Relaxed structures from a DFT study of B on Ga's site at the Ga core of the 90° Shockley partial in GaSb (F-43m)

They can include metastable forms and reference structures, such as a clean host or a free molecule. Learned potentials proposed many of the starting structures, and made any amorphous part.

The defect in the dipole's cell (BGa287Sb288, charge -2), relaxed in r2SCAN:
576
Lattice="21.2393 -21.3152 0.0118 23.7565 21.3152 -0.032 0 0 17.3492" pbc="T T T"
Sb 22.124 -18.214 0.02
Ga 24.595 -17.317 0.016
Sb 24.482 -14.662 0.012
Sb 16.971 -14.644 0.02
Ga 19.479 -13.755 0.022
Ga 26.946 -13.734 0.004
Sb 11.882 -11.11 0.026
Sb 19.442 -11.091 0.017
Sb 26.903 -11.098 0.002
Ga 21.95 -10.208 0.011
Sb 29.384 -7.608 -0.006
Sb 21.979 -7.549 0.014
Ga 31.873 -6.793 0.018
Ga 24.485 -6.657 0.006
Ga 9.324 -6.6 0.021
Ga 16.981 -6.645 0.006
Sb 31.916 -4.181 0.018
Sb 17.099 -3.984 0.002
Sb 24.6 -3.999 0.008
Sb 39.175 -4.043 0.028
Sb 9.235 -3.925 0.018
Ga 4.158 -3.102 0.02
Ga 19.65 -3.109 0.007
Ga 27.106 -3.093 -0.002
Sb 19.999 -0.461 0.012
Sb 41.315 -0.463 0.013
Ga 1.276 0.446 0.035
Ga 22.515 0.454 -0.007
Sb 38.342 3.049 0.014
Sb 22.853 3.103 0.001
Sb 15.509 3.217 -0.003
Ga 33.078 3.847 0.034
Ga 25.385 4.002 0
Ga 40.831 4.006 0.004
Ga 17.986 4.056 -0.003
Sb 33.103 6.56 0.007
Sb 18.061 6.687 0.001
Sb 25.506 6.663 -0.001
Ga 28.033 7.542 0.003
Ga 35.629 7.503 0.003
Ga 20.547 7.569 -0.005
Sb 20.571 10.217 -0.001
Sb 28.072 10.21 -0.001
Ga 15.601 11.059 0.014
Ga 23.061 11.111 -0.008
Ga 30.593 11.099 0.01
Sb 15.57 13.697 0.047
Sb 23.025 13.766 -0.008
Sb 30.573 13.775 -0.003
Ga 18.03 14.626 0.002
Ga 25.519 14.657 -0.01
Sb 25.419 17.315 -0.014
Ga 20.388 18.195 -0.002
Ga 34.362 -3.253 0.077
Sb 3.83 -0.44 0.082
Ga 8.621 0.444 0.053
Ga 38.772 0.383 0.12
Ga 14.97 0.655 0.348
Ga 12.647 0.663 1.241
Sb 13.205 -3.818 1.968
Sb 11.873 3.142 1.994
Sb 30.636 -11.119 2.13
Ga 13.166 -6.518 2.085
Ga 15.841 -3.048 2.148
Sb 31.075 -0.498 2.136
Ga 26.219 0.457 2.136
Ga 7.025 4.057 2.133
Ga 14.28 4.142 2.127
Ga 9.43 7.563 2.073
Sb 18.39 -18.2 2.19
Ga 20.875 -17.301 2.19
Sb 20.753 -14.645 2.185
Sb 28.192 -14.623 2.155
Ga 15.657 -13.796 2.19
Ga 23.243 -13.759 2.179
Sb 15.651 -11.105 2.179
Sb 23.197 -11.103 2.177
Ga 33.136 -10.291 2.158
Ga 10.625 -10.165 2.194
Ga 18.174 -10.206 2.188
Ga 25.685 -10.206 2.175
Sb 33.123 -7.67 2.162
Sb 25.706 -7.555 2.175
Sb 10.638 -7.463 2.184
Sb 18.207 -7.533 2.196
Ga 20.735 -6.658 2.186
Ga 28.199 -6.674 2.162
Ga 35.568 -6.712 2.222
Sb 5.469 -3.966 2.196
Sb 20.854 -3.995 2.195
Sb 28.292 -4.022 2.162
Ga 30.786 -3.152 2.16
Ga 23.382 -3.097 2.177
Ga 7.978 -3.019 2.235
Ga 37.995 -3.041 2.19
Sb 37.341 -0.482 2.168
Sb 23.678 -0.444 2.185
Ga 18.892 0.447 2.213
Ga 5.132 0.455 2.246
Ga 42.549 0.46 2.151
Sb 34.329 2.956 2.238
Sb 4.596 3.093 2.175
Sb 19.139 3.102 2.171
Sb 26.629 3.101 2.164
Ga 36.96 3.843 2.183
Ga 21.638 4.001 2.171
Ga 29.213 3.955 2.162
Sb 29.298 6.633 2.166
Sb 36.893 6.557 2.167
Sb 21.76 6.658 2.165
Sb 14.349 6.752 2.16
Ga 31.852 7.481 2.187
Ga 16.842 7.567 2.169
Ga 24.263 7.56 2.165
Sb 16.851 10.2 2.175
Sb 24.306 10.221 2.164
Sb 31.875 10.186 2.173
Ga 19.327 11.1 2.166
Ga 26.814 11.115 2.164
Sb 19.287 13.746 2.164
Sb 26.794 13.779 2.162
Ga 21.764 14.643 2.161
Ga 29.304 14.683 2.167
Sb 21.658 17.293 2.155
Ga 24.128 18.193 2.152
Sb 23.816 20.854 2.155
Sb 35.568 -4.073 2.265
Sb 16.405 -0.438 2.268
Sb 7.737 -0.353 2.411
Ga 33.677 0.34 2.393
Sb 12.625 -0.369 3.819
Ga 38.825 0.402 4.144
Ga 12.073 -2.964 4.217
Ga 10.673 4.103 4.201
Sb 10.66 6.731 4.24
Sb 24.485 -14.66 4.347
Ga 26.961 -13.767 4.34
Sb 26.91 -11.122 4.336
Ga 29.395 -10.259 4.305
Ga 21.955 -10.213 4.348
Ga 14.387 -10.149 4.331
Sb 21.983 -7.555 4.349
Sb 29.385 -7.627 4.321
Sb 14.399 -7.449 4.301
Ga 31.883 -6.842 4.321
Ga 24.486 -6.659 4.344
Sb 31.882 -4.23 4.306
Sb 24.599 -4.003 4.342
Sb 39.211 -4.037 4.328
Ga 27.106 -3.114 4.33
Sb 3.791 -0.458 4.348
Sb 27.356 -0.46 4.329
Sb 41.367 -0.455 4.317
Ga 29.853 0.413 4.261
Ga 1.276 0.454 4.336
Sb 15.426 3.096 4.274
Sb 22.854 3.105 4.341
Sb 38.357 3.055 4.333
Sb 8.207 3.222 4.329
Ga 17.913 3.983 4.334
Ga 25.387 4.005 4.33
Ga 40.846 4.007 4.321
Sb 18.033 6.638 4.334
Sb 25.512 6.67 4.331
Ga 20.522 7.537 4.333
Ga 35.631 7.499 4.335
Ga 13.134 7.596 4.332
Ga 28.041 7.558 4.325
Sb 13.126 10.217 4.337
Sb 20.559 10.19 4.329
Sb 28.089 10.232 4.328
Ga 15.615 11.071 4.341
Ga 23.048 11.094 4.333
Ga 30.615 11.136 4.33
Sb 15.591 13.703 4.35
Sb 23.015 13.75 4.329
Sb 30.623 13.826 4.328
Ga 18.05 14.634 4.333
Ga 25.506 14.641 4.329
Sb 25.398 17.297 4.324
Ga 20.422 18.201 4.326
Sb 22.131 -18.208 4.359
Ga 24.604 -17.31 4.358
Sb 16.98 -14.645 4.354
Ga 19.487 -13.758 4.353
Sb 11.88 -11.11 4.358
Sb 19.448 -11.097 4.351
Ga 16.949 -6.604 4.362
Ga 9.388 -6.503 4.361
Sb 17.031 -3.932 4.372
Sb 9.416 -3.795 4.364
Ga 4.128 -3.12 4.355
Ga 19.604 -3.085 4.358
Ga 15.11 0.425 4.394
Ga 22.491 0.457 4.386
Sb 30.438 3.034 4.351
Ga 33.081 3.842 4.411
Sb 33.1 6.557 4.383
Ga 34.3 -3.286 4.462
Sb 19.945 -0.436 4.45
Ga 8.799 0.659 4.717
Sb 33.861 -0.693 4.935
Ga 11.082 0.659 5.706
Sb 31.217 -0.656 6.252
Sb 37.777 -0.472 6.403
Sb 11.823 3.149 6.354
Ga 9.43 7.581 6.428
Sb 18.378 -18.204 6.529
Ga 20.87 -17.309 6.532
Sb 20.751 -14.65 6.526
Sb 28.193 -14.614 6.523
Ga 23.246 -13.767 6.522
Ga 15.702 -13.735 6.516
Sb 15.667 -11.057 6.503
Sb 23.198 -11.11 6.517
Sb 30.636 -11.099 6.478
Ga 10.622 -10.169 6.525
Ga 18.191 -10.193 6.516
Ga 25.689 -10.218 6.508
Ga 33.124 -10.242 6.512
Sb 25.706 -7.568 6.51
Sb 33.118 -7.618 6.516
Sb 10.631 -7.471 6.529
Sb 18.221 -7.53 6.514
Ga 35.608 -6.784 6.546
Ga 20.745 -6.653 6.515
Ga 28.203 -6.705 6.496
Ga 13.161 -6.543 6.496
Sb 28.274 -4.06 6.499
Sb 5.436 -4.008 6.516
Sb 20.863 -3.995 6.514
Sb 13.204 -3.853 6.481
Ga 30.77 -3.251 6.461
Ga 7.93 -3.058 6.515
Ga 23.393 -3.099 6.512
Ga 37.985 -3.14 6.491
Sb 23.715 -0.449 6.536
Ga 26.227 0.473 6.513
Ga 42.582 0.462 6.477
Sb 4.6 3.109 6.515
Sb 19.107 3.09 6.513
Sb 26.614 3.115 6.506
Ga 14.307 4.007 6.463
Ga 21.623 3.987 6.507
Ga 29.178 3.991 6.488
Ga 37.064 3.973 6.51
Ga 7.044 4.065 6.526
Sb 21.751 6.65 6.504
Sb 36.956 6.647 6.502
Sb 14.335 6.655 6.483
Sb 29.282 6.659 6.501
Ga 16.817 7.539 6.498
Ga 24.259 7.544 6.501
Ga 31.826 7.527 6.516
Sb 16.842 10.182 6.506
Sb 24.3 10.205 6.501
Sb 31.862 10.214 6.506
Ga 19.326 11.076 6.496
Ga 26.808 11.091 6.499
Sb 19.297 13.722 6.487
Sb 26.778 13.754 6.497
Ga 21.77 14.644 6.5
Ga 29.283 14.648 6.492
Sb 21.675 17.298 6.494
Ga 24.146 18.205 6.5
Sb 23.881 20.873 6.509
Sb 35.585 -4.159 6.578
Ga 15.792 -2.997 6.563
Sb 7.345 -0.445 6.632
Ga 4.869 0.445 6.569
Ga 18.618 0.453 6.606
Sb 34.542 3.036 6.59
Sb 16 -0.336 6.77
Ga 35.317 0.46 6.817
Sb 11.085 -0.39 8.232
Ga 30.127 0.435 8.538
Ga 10.671 4.099 8.528
Sb 39.218 -4.089 8.643
Ga 11.711 -2.983 8.556
Sb 27.538 -0.457 8.6
Ga 38.912 0.414 8.593
Sb 30.479 3.08 8.629
Sb 10.646 6.722 8.598
Ga 13.132 7.563 8.643
Sb 22.136 -18.209 8.704
Ga 24.61 -17.313 8.698
Sb 24.5 -14.655 8.691
Sb 16.976 -14.638 8.689
Ga 19.485 -13.751 8.693
Ga 26.968 -13.728 8.689
Sb 11.882 -11.098 8.697
Sb 19.446 -11.087 8.689
Sb 26.929 -11.083 8.68
Ga 14.398 -10.171 8.681
Ga 21.955 -10.204 8.684
Ga 29.419 -10.209 8.653
Sb 29.435 -7.564 8.668
Sb 14.428 -7.484 8.66
Sb 21.985 -7.544 8.685
Ga 24.494 -6.653 8.679
Ga 31.929 -6.699 8.682
Ga 9.304 -6.611 8.698
Ga 16.973 -6.635 8.685
Sb 31.975 -4.051 8.677
Sb 17.087 -3.974 8.681
Sb 24.614 -3.993 8.679
Sb 9.218 -3.946 8.707
Ga 4.164 -3.102 8.706
Ga 19.639 -3.101 8.689
Ga 27.131 -3.101 8.666
Sb 19.964 -0.451 8.704
Sb 41.412 -0.464 8.653
Ga 22.495 0.455 8.689
Sb 8.27 3.087 8.656
Sb 22.846 3.103 8.68
Sb 38.358 3.052 8.682
Sb 15.495 3.216 8.682
Ga 33.09 3.901 8.696
Ga 25.38 4.002 8.678
Ga 40.85 4.013 8.673
Ga 17.974 4.052 8.68
Sb 33.103 6.597 8.674
Sb 18.057 6.689 8.672
Sb 25.499 6.662 8.677
Ga 28.028 7.536 8.679
Ga 35.635 7.517 8.666
Ga 20.543 7.569 8.672
Sb 13.127 10.189 8.651
Sb 20.57 10.218 8.673
Sb 28.066 10.203 8.675
Ga 15.615 11.047 8.68
Ga 23.061 11.108 8.67
Ga 30.584 11.093 8.68
Sb 15.593 13.677 8.704
Sb 23.028 13.763 8.67
Sb 30.559 13.765 8.671
Ga 18.06 14.588 8.655
Ga 25.522 14.656 8.67
Sb 25.425 17.313 8.668
Ga 20.417 18.185 8.661
Ga 34.483 -3.269 8.796
Sb 3.845 -0.441 8.82
Ga 8.601 0.4 8.789
Ga 1.3 0.452 8.753
Ga 14.873 0.669 9.089
Sb 35.022 -0.686 9.238
Ga 12.582 0.69 10.143
Sb 37.603 -0.651 10.63
Sb 13.198 -3.789 10.717
Sb 11.86 3.209 10.683
Sb 28.201 -14.644 10.842
Sb 15.651 -11.104 10.849
Sb 23.204 -11.098 10.848
Sb 30.63 -11.105 10.82
Ga 33.128 -10.284 10.832
Ga 25.694 -10.198 10.847
Sb 33.114 -7.659 10.838
Sb 25.721 -7.546 10.845
Ga 28.217 -6.663 10.834
Ga 13.159 -6.497 10.797
Sb 28.317 -4.008 10.838
Ga 38.017 -3.262 10.832
Ga 23.398 -3.092 10.849
Ga 15.841 -3.044 10.835
Sb 31.095 -0.485 10.797
Sb 23.739 -0.443 10.842
Ga 26.313 0.449 10.805
Ga 42.531 0.467 10.842
Sb 26.646 3.1 10.833
Ga 36.939 3.848 10.836
Ga 29.227 3.943 10.845
Ga 7.047 4.025 10.803
Ga 14.284 4.162 10.808
Sb 29.304 6.626 10.837
Sb 36.889 6.563 10.832
Sb 21.755 6.662 10.845
Sb 14.354 6.767 10.839
Ga 9.422 7.581 10.775
Ga 16.849 7.569 10.844
Ga 24.261 7.56 10.845
Sb 24.304 10.221 10.844
Sb 31.872 10.197 10.846
Ga 19.331 11.098 10.844
Ga 26.814 11.114 10.842
Sb 19.29 13.743 10.845
Sb 26.795 13.78 10.842
Ga 21.766 14.639 10.839
Ga 29.306 14.688 10.846
Sb 21.657 17.29 10.835
Ga 24.127 18.192 10.832
Sb 23.797 20.853 10.849
Sb 18.394 -18.195 10.865
Ga 20.882 -17.296 10.867
Sb 20.756 -14.641 10.858
Ga 15.658 -13.796 10.858
Ga 23.247 -13.754 10.851
Ga 10.627 -10.162 10.869
Ga 18.176 -10.206 10.859
Sb 10.636 -7.461 10.859
Sb 18.211 -7.532 10.865
Ga 35.598 -6.835 10.912
Ga 20.74 -6.656 10.856
Sb 5.478 -3.958 10.88
Sb 20.867 -3.992 10.861
Ga 30.819 -3.143 10.854
Ga 7.979 -2.975 10.917
Ga 18.846 0.448 10.91
Sb 34.289 3.012 10.916
Sb 4.608 3.086 10.858
Sb 19.134 3.102 10.852
Ga 21.635 4.004 10.851
Ga 31.849 7.5 10.862
Sb 16.856 10.199 10.851
Sb 35.586 -4.216 10.971
Sb 16.344 -0.431 10.98
Ga 5.187 0.452 10.977
Ga 33.573 0.434 11.111
Sb 7.82 -0.309 11.212
Sb 12.468 -0.237 12.796
Ga 12.019 -2.899 12.945
Sb 41.246 -0.463 12.948
Ga 38.662 0.432 12.946
Sb 15.427 3.1 12.949
Ga 10.663 4.115 12.882
Sb 10.665 6.735 12.935
Sb 22.133 -18.205 13.035
Ga 24.607 -17.303 13.028
Sb 16.969 -14.656 13.024
Sb 24.483 -14.654 13.021
Ga 19.48 -13.765 13.024
Ga 26.96 -13.763 13.011
Sb 11.884 -11.108 13.031
Sb 19.447 -11.101 13.021
Sb 26.911 -11.116 13.01
Ga 14.393 -10.157 13.006
Ga 21.955 -10.215 13.017
Ga 29.393 -10.242 12.993
Sb 21.99 -7.555 13.017
Sb 29.388 -7.608 13.004
Sb 14.411 -7.46 12.979
Ga 31.885 -6.812 13.003
Ga 24.493 -6.654 13.013
Ga 16.96 -6.61 13.034
Ga 9.39 -6.514 13.04
Sb 31.907 -4.195 13.007
Sb 39.206 -4.059 13.046
Sb 24.617 -3.998 13.011
Sb 17.049 -3.94 13.041
Sb 9.399 -3.809 13.043
Ga 4.121 -3.118 13.031
Ga 19.62 -3.088 13.027
Ga 27.126 -3.099 13.009
Sb 3.77 -0.459 13.029
Sb 27.448 -0.453 13.015
Ga 29.996 0.381 13.049
Ga 1.25 0.454 13.029
Ga 22.526 0.453 13.035
Sb 30.453 3.036 13.041
Sb 22.866 3.104 13.01
Sb 38.316 3.085 13.001
Sb 8.228 3.186 13.016
Ga 17.915 3.988 13.014
Ga 25.401 3.999 13.005
Ga 40.837 3.994 12.992
Sb 18.029 6.641 13.014
Sb 25.518 6.665 13.003
Ga 20.518 7.542 13.014
Ga 28.047 7.549 13.002
Ga 35.634 7.504 13.011
Ga 13.136 7.595 13.014
Sb 13.123 10.215 13.011
Sb 20.553 10.196 13.014
Sb 28.092 10.225 13.003
Ga 15.621 11.035 13.031
Ga 23.045 11.096 13.013
Ga 30.616 11.132 13.01
Sb 23.009 13.752 13.012
Sb 30.624 13.822 13.006
Ga 18.048 14.611 13.023
Ga 25.503 14.642 13.007
Sb 25.391 17.298 13.004
Ga 20.407 18.199 13
Ga 34.347 -3.277 13.114
Sb 19.977 -0.441 13.104
Ga 15.053 0.443 13.118
Ga 33.063 3.895 13.103
Sb 33.097 6.59 13.059
Sb 15.6 13.657 13.06
Sb 33.936 -0.684 13.469
Ga 9.117 0.723 13.609
B 11.138 0.737 14.448
Sb 11.755 2.947 14.963
Sb 13.228 -3.866 15.131
Sb 31.327 -0.653 15.121
Ga 14.245 3.92 15.135
Ga 9.427 7.577 15.115
Sb 18.357 -18.207 15.204
Ga 20.855 -17.314 15.201
Sb 20.739 -14.654 15.199
Sb 28.188 -14.61 15.193
Ga 23.234 -13.768 15.193
Ga 15.704 -13.744 15.193
Sb 15.674 -11.07 15.173
Sb 23.191 -11.109 15.19
Sb 30.631 -11.106 15.158
Ga 33.118 -10.251 15.184
Ga 10.628 -10.175 15.204
Ga 18.195 -10.199 15.189
Ga 25.681 -10.214 15.178
Sb 25.702 -7.562 15.183
Sb 33.102 -7.633 15.192
Sb 10.64 -7.477 15.204
Sb 18.23 -7.537 15.185
Ga 35.588 -6.792 15.227
Ga 20.753 -6.658 15.185
Ga 28.196 -6.686 15.175
Ga 13.173 -6.558 15.171
Sb 5.433 -4.007 15.189
Sb 20.875 -4.001 15.182
Sb 28.279 -4.038 15.183
Ga 30.784 -3.242 15.183
Ga 37.945 -3.162 15.204
Ga 7.926 -3.059 15.186
Ga 23.402 -3.102 15.18
Ga 15.816 -3.006 15.231
Sb 23.733 -0.453 15.189
Sb 37.703 -0.499 15.204
Ga 42.459 0.446 15.16
Ga 4.904 0.465 15.204
Ga 26.242 0.465 15.172
Sb 34.528 3.048 15.24
Sb 4.602 3.121 15.184
Sb 19.122 3.092 15.182
Sb 26.624 3.109 15.181
Ga 21.636 3.988 15.176
Ga 29.188 3.984 15.182
Ga 37.039 3.984 15.206
Ga 7.047 4.073 15.185
Sb 14.301 6.594 15.158
Sb 21.757 6.65 15.177
Sb 29.287 6.654 15.18
Sb 36.954 6.654 15.18
Ga 16.79 7.5 15.183
Ga 24.265 7.544 15.174
Ga 31.828 7.526 15.208
Sb 16.827 10.151 15.201
Sb 24.303 10.205 15.175
Sb 31.866 10.213 15.187
Ga 19.307 11.071 15.183
Ga 26.812 11.092 15.173
Sb 19.277 13.724 15.191
Sb 26.782 13.755 15.171
Ga 21.751 14.646 15.178
Ga 29.288 14.649 15.169
Sb 21.65 17.305 15.178
Ga 24.124 18.206 15.173
Sb 23.792 20.868 15.168
Sb 35.547 -4.172 15.264
Sb 7.39 -0.436 15.265
Ga 18.673 0.451 15.263
Sb 16.073 -0.347 15.42
Ga 35.266 0.472 15.395
Sb 11.082 -0.289 16.623
Ga 11.715 -2.919 17.135
Ga 30.025 0.394 17.238
Ga 10.685 4.013 17.175
Ga 14.403 -10.195 17.349
Ga 29.391 -10.24 17.327
Sb 14.443 -7.514 17.32
Sb 33.919 -0.673 17.314
Sb 27.453 -0.45 17.318
Sb 30.457 3.045 17.326
Sb 8.243 3.11 17.335
Sb 10.655 6.659 17.252
Ga 13.125 7.546 17.312
Sb 13.121 10.174 17.322
